DFT results

formula	symmetry	system	theory	remark	result	experimental value
MoSSe	P-3m1	-	PET-MAD-S 1.6+D3(BJ) (machine-learned potential)	-	arithmetic mean of the Voigt and Reuss shear moduli 30.34 GPa; aggregate Young's modulus Y (VRH) 74.20 GPa; elastic constant C11 184.4 GPa; elastic constant C12 38.42 GPa; elastic constant C13 3.58 GPa; elastic constant C33 44.32 GPa	-
CoIrRu2CuAl5	Pm	-	SevenNet-0 (machine-learned potential)	-	arithmetic mean of the Voigt and Reuss shear moduli 50.86 GPa; aggregate Young's modulus Y (VRH) 139.2 GPa; Poisson's ratio from the Hill-averaged bulk and shear moduli 0.369; longitudinal sound speed in the polycrystalline material 5.449 km s⁻¹; aggregate shear-wave velocity VS 2.484 km s⁻¹; ΘD (elastic) 353.4 K	-
Ge7Sn3	Imm2	-	SevenNet-l3i5 (machine-learned potential)	-	arithmetic mean of the Voigt and Reuss shear moduli 18.18 GPa; aggregate Young's modulus Y (VRH) 49.07 GPa; Poisson's ratio from the Hill-averaged bulk and shear moduli 0.349; estimated Vickers hardness (empirical correlation) 2.746 GPa; longitudinal sound speed in the polycrystalline material 3.838 km s⁻¹; aggregate shear-wave velocity VS 1.847 km s⁻¹	-
Sc2GaAlO6	P-6m2	-	SevenNet-l3i5 (machine-learned potential)	-	arithmetic mean of the Voigt and Reuss shear moduli 85.60 GPa; aggregate Young's modulus Y (VRH) 222.7 GPa; elastic constant C11 287.5 GPa; elastic constant C12 143.6 GPa; elastic constant C13 136.8 GPa; elastic constant C33 267.2 GPa	-
BaSrGa4	Pmmm	-	MACE-MPA-0 (machine-learned potential)	-	arithmetic mean of the Voigt and Reuss shear moduli 26.83 GPa; aggregate Young's modulus Y (VRH) 64.37 GPa	-
Ga2PAs	R3m	in the In2PAs lattice	DFT (PBE)	doubtful	arithmetic mean of the Voigt and Reuss shear moduli 28.77 GPa; aggregate Young's modulus Y (VRH) 55.59 GPa; elastic constant C11 56.54 GPa; elastic constant C12 -0.76 GPa; elastic constant C13 -3.65 GPa; elastic constant C33 59.28 GPa	-
V2SiGe	Pmmm	-	PET-OMAD-S (machine-learned potential)	-	arithmetic mean of the Voigt and Reuss shear moduli 72.57 GPa; aggregate Young's modulus Y (VRH) 190.6 GPa	-
disodium oxide (Na2O)	Pn-3m	-	PET-OMat-S (machine-learned potential)	-	arithmetic mean of the Voigt and Reuss shear moduli 16.76 GPa; aggregate Young's modulus Y (VRH) 41.41 GPa; elastic constant C11 35.48 GPa; elastic constant C12 21.34 GPa; elastic constant C44 29.49 GPa; Poisson's ratio from the Hill-averaged bulk and shear moduli 0.235	-
Li2ZnNbO4	P-6m2	-	PET-OMat-S (machine-learned potential)	-	arithmetic mean of the Voigt and Reuss shear moduli 46.21 GPa; aggregate Young's modulus Y (VRH) 122.1 GPa; elastic constant C11 183.8 GPa; elastic constant C12 128.0 GPa; elastic constant C13 59.79 GPa; elastic constant C33 176.1 GPa	-
MoW	Pm-3m	in the NbW lattice	PET-OMat-S (machine-learned potential)	-	arithmetic mean of the Voigt and Reuss shear moduli 108.6 GPa; aggregate Young's modulus Y (VRH) 277.3 GPa; elastic constant C11 378.5 GPa; elastic constant C12 121.8 GPa; elastic constant C44 97.06 GPa; Poisson's ratio from the Hill-averaged bulk and shear moduli 0.277	-
TiRuCN	R3m	-	PET-OMAD-S (machine-learned potential)	-	arithmetic mean of the Voigt and Reuss shear moduli 78.31 GPa; aggregate Young's modulus Y (VRH) 213.4 GPa; elastic constant C11 500.5 GPa; elastic constant C12 205.3 GPa; elastic constant C13 151.3 GPa; elastic constant C33 358.3 GPa	-
Ni2CoInSb	P3m1	-	MACE-MPA-0 (machine-learned potential)	-	arithmetic mean of the Voigt and Reuss shear moduli 51.33 GPa; aggregate Young's modulus Y (VRH) 134.5 GPa; elastic constant C11 197.0 GPa; elastic constant C12 117.7 GPa; elastic constant C13 58.39 GPa; elastic constant C33 204.2 GPa	-
InGaS2	R3m	in the InGaSe2 lattice	PBE+D3(BJ)	-	arithmetic mean of the Voigt and Reuss shear moduli 11.12 GPa; aggregate Young's modulus Y (VRH) 25.07 GPa; elastic constant C11 60.16 GPa; elastic constant C12 10.63 GPa; elastic constant C13 0.95 GPa	-
Al4Se3S	P3m1	-	PET-MAD-S 1.6+D3(BJ) (machine-learned potential)	-	arithmetic mean of the Voigt and Reuss shear moduli 18.70 GPa; aggregate Young's modulus Y (VRH) 47.11 GPa; elastic constant C11 104.4 GPa; elastic constant C12 29.39 GPa; elastic constant C13 10.45 GPa; elastic constant C33 34.25 GPa	-
PbGe2SeTe2	P3m1	-	MACE-MPA-0 (machine-learned potential)	-	arithmetic mean of the Voigt and Reuss shear moduli 12.80 GPa; aggregate Young's modulus Y (VRH) 33.48 GPa; elastic constant C11 61.93 GPa; elastic constant C12 19.98 GPa; elastic constant C13 19.88 GPa; elastic constant C33 31.74 GPa	-
VMo2N3	R32	-	SevenNet-l3i5 (machine-learned potential)	-	arithmetic mean of the Voigt and Reuss shear moduli 113.5 GPa; aggregate Young's modulus Y (VRH) 304.6 GPa; elastic constant C11 457.6 GPa; elastic constant C12 249.6 GPa; elastic constant C13 208.2 GPa; elastic constant C33 668.3 GPa	-
BiRuFe2O6	R3	-	SevenNet-l3i5 (machine-learned potential)	-	arithmetic mean of the Voigt and Reuss shear moduli 39.61 GPa; aggregate Young's modulus Y (VRH) 108.4 GPa; elastic constant C11 208.1 GPa; elastic constant C12 125.9 GPa; elastic constant C13 105.5 GPa; elastic constant C33 163.7 GPa	-
IrAl3	Pm-3m	-	PET-MAD-S 1.6 (machine-learned potential)	-	arithmetic mean of the Voigt and Reuss shear moduli 61.31 GPa; aggregate Young's modulus Y (VRH) 161.4 GPa; elastic constant C11 234.9 GPa; elastic constant C12 101.7 GPa; elastic constant C44 58.02 GPa; Poisson's ratio from the Hill-averaged bulk and shear moduli 0.316	-
CdMg3O4	P3m1	-	PET-OMat-S (machine-learned potential)	-	arithmetic mean of the Voigt and Reuss shear moduli 39.74 GPa; aggregate Young's modulus Y (VRH) 105.9 GPa; elastic constant C11 157.1 GPa; elastic constant C12 76.29 GPa; elastic constant C13 79.77 GPa; elastic constant C33 163.3 GPa	-
ZnIrAs2	R3m	-	MACE-MPA-0 (machine-learned potential)	-	arithmetic mean of the Voigt and Reuss shear moduli 7.31 GPa; aggregate Young's modulus Y (VRH) 21.01 GPa; elastic constant C11 58.32 GPa; elastic constant C12 45.13 GPa; elastic constant C13 55.28 GPa; elastic constant C33 101.6 GPa	-
TiSbSe2Te2	Pm	-	MACE-MPA-0 (machine-learned potential)	-	arithmetic mean of the Voigt and Reuss shear moduli 7.47 GPa; aggregate Young's modulus Y (VRH) 18.98 GPa; Poisson's ratio from the Hill-averaged bulk and shear moduli 0.270; longitudinal sound speed in the polycrystalline material 2.127 km s⁻¹; aggregate shear-wave velocity VS 1.194 km s⁻¹; ΘD (elastic) 126.2 K	-
B20 NiSi	P213	-	PET-OMat-S (machine-learned potential)	-	arithmetic mean of the Voigt and Reuss shear moduli 39.69 GPa; aggregate Young's modulus Y (VRH) 110.9 GPa; elastic constant C11 217.9 GPa; elastic constant C12 160.3 GPa; elastic constant C44 49.20 GPa; Poisson's ratio from the Hill-averaged bulk and shear moduli 0.397	NiSi (Pnma): Young's modulus 132 GPa (average for polycrystalline thin film)
Cr3Mn3Bi2	P-6m2	-	MACE-MPA-0 (machine-learned potential)	-	arithmetic mean of the Voigt and Reuss shear moduli 31.28 GPa; aggregate Young's modulus Y (VRH) 80.00 GPa; elastic constant C11 85.03 GPa; elastic constant C12 41.33 GPa; elastic constant C13 39.32 GPa; elastic constant C33 144.8 GPa	-
fluorite-type purple gold	-	-	PET-OMAD-S (machine-learned potential)	-	arithmetic mean of the Voigt and Reuss shear moduli 36.29 GPa; aggregate Young's modulus Y (VRH) 97.29 GPa; elastic constant C11 133.2 GPa; elastic constant C12 85.84 GPa; elastic constant C44 48.33 GPa; Poisson's ratio from the Hill-averaged bulk and shear moduli 0.340	-
Cs2MoTlF6	Fm-3m	-	MACE-MPA-0 (machine-learned potential)	-	arithmetic mean of the Voigt and Reuss shear moduli 8.23 GPa; aggregate Young's modulus Y (VRH) 22.29 GPa; elastic constant C11 55.96 GPa; elastic constant C12 10.41 GPa; elastic constant C44 3.48 GPa; Poisson's ratio from the Hill-averaged bulk and shear moduli 0.355	-
Ga3Al3P5As	Pmm2	-	PET-MAD-S 1.6 (machine-learned potential)	-	arithmetic mean of the Voigt and Reuss shear moduli 46.61 GPa; aggregate Young's modulus Y (VRH) 116.2 GPa; Poisson's ratio from the Hill-averaged bulk and shear moduli 0.246; estimated Vickers hardness (empirical correlation) 7.038 GPa; longitudinal sound speed in the polycrystalline material 6.324 km s⁻¹; aggregate shear-wave velocity VS 3.669 km s⁻¹	-
PtRuNi2Si4	Pm	-	SevenNet-0 (machine-learned potential)	-	arithmetic mean of the Voigt and Reuss shear moduli 45.83 GPa; aggregate Young's modulus Y (VRH) 125.8 GPa	-
Cd4SSeTe2	R3m	-	PET-OMat-S+D3(BJ) (machine-learned potential)	-	arithmetic mean of the Voigt and Reuss shear moduli 13.38 GPa; aggregate Young's modulus Y (VRH) 36.49 GPa; elastic constant C11 66.17 GPa; elastic constant C12 34.79 GPa; elastic constant C13 31.70 GPa; elastic constant C33 73.66 GPa	-
Fe6CoPt5	P4/mmm	-	EAM (force field)	-	arithmetic mean of the Voigt and Reuss shear moduli 42.90 GPa; aggregate Young's modulus Y (VRH) 119.6 GPa; elastic constant C11 256.1 GPa; elastic constant C12 175.7 GPa; elastic constant C13 186.2 GPa; elastic constant C33 179.7 GPa	-
Sn5Si3C4	Pm	-	PET-OMat-S (machine-learned potential)	-	arithmetic mean of the Voigt and Reuss shear moduli 51.85 GPa; aggregate Young's modulus Y (VRH) 129.5 GPa	-
Cs2TaVS6	Fm-3m	-	PET-OMAD-S (machine-learned potential)	-	arithmetic mean of the Voigt and Reuss shear moduli 49.73 GPa; aggregate Young's modulus Y (VRH) 124.3 GPa; elastic constant C11 158.9 GPa; elastic constant C12 44.49 GPa; elastic constant C44 45.29 GPa	-
MnFeNi6	P4/mmm	-	MEAM (force field)	-	arithmetic mean of the Voigt and Reuss shear moduli 82.12 GPa; aggregate Young's modulus Y (VRH) 213.9 GPa; elastic constant C11 259.6 GPa; elastic constant C12 140.5 GPa; elastic constant C13 140.6 GPa; elastic constant C33 261.2 GPa	-